First-principles data

[r2SCAN with spin–orbit coupling] Li₈N₂Se (space group #109), electron transport: Seebeck coefficient at 300 K (doping 1e+18 per cm³) = -362 μV/K, Seebeck coefficient at 300 K (doping 1e+19 per cm³) = -176 μV/K, Seebeck coefficient at 300 K (doping 1e+20 per cm³) = -52 μV/K